Calculations on Mg4PtPdGe2 (P-6m2) with DFT-r2SCAN yield a formation energy per atom of -0.53 eV per atom.

Calculations on Rh7Ag (Fm-3m) with LAK (remark: doubtful: it includes the strain energy of another functional's geometry) yield a formation energy per atom of 0.18 eV per atom.